According to r²SCAN+rVV10, CsHgInI4 (space group P21/m) has a field gradient Vzz (Hg) of 3.26 ×10²¹ V/m² and a field gradient's asymmetry (Hg) of 0.32.